Calculated properties

crystal	symmetry	theory	elastic constant C44 [GPa]	elastic constant C55 [GPa]	elastic constant C66 [GPa]	elastic constant C14 [GPa]	elastic constant C15 [GPa]	elastic constant C16 [GPa]
SbP4O12	P-1, no. 2	r2SCAN meta-GGA	31.3	29.1	10.2	8.5	-0.2	3.1